Calculated properties

[a mean-field microkinetic model on r2SCAN+rVV10//rev-vdW-DF2 (worse than guessing on published processes)] thermal ALD, film: Ti5Si3, starting surface: Ti5Si3(0001), mixed Si/Ti termination, pulse sequence: TiI4, SiH3N(CH3)2, doses: 10 Pa for 2 s then 100 Pa for 10 s, with 5 s purges (remark: this model missed its lab check; no growth of Ti5Si3, with solid SiC favoured; that may be false, as this functional puts deposition too far uphill): net Si growth per cycle at 400 °C = 0.00 atoms/nm², net Ti growth per cycle at 400 °C = 0.00 atoms/nm²
[a mean-field microkinetic model on r2SCAN+rVV10//rev-vdW-DF2 (worse than guessing on published processes)] thermal ALD of ZrSi2 on Si-terminated ZrSi2(021) (axes c < a < b) from ZrBr4, then Si2Cl6, then H2, doses: 10 Pa for 2 s then 100 Pa for 10 s then 100 Pa for 10 s, with 5 s purges (remark: this model missed its lab check; some by-products' volatility is assumed; no growth of ZrSi2; that may be false, as this functional puts deposition too far uphill): net Si growth per cycle at 400 °C = 0.0064 atoms/nm², net Zr growth per cycle at 400 °C = 0.00 atoms/nm²
[a mean-field microkinetic model on r2SCAN+rVV10//rev-vdW-DF2 (worse than guessing on published processes)] thermal ALD of TiSi2 on Si/Ti-terminated C54-TiSi2(131) (axes a < b < c) from TiCpCl3, then SiH2Cl2, doses: 10 Pa for 2 s then 100 Pa for 10 s, with 5 s purges (remark: this model missed its lab check; the model has no sink for the precursor's carbon, so any that stays limits growth; some by-products' volatility is assumed; saturation is unsure, as dense layers rebuild the surface; no growth of TiSi2; that may be false, as this functional puts deposition too far uphill): net Si growth per cycle at 200 °C = 0.00 atoms/nm², net Ti growth per cycle at 200 °C = 0.00 atoms/nm²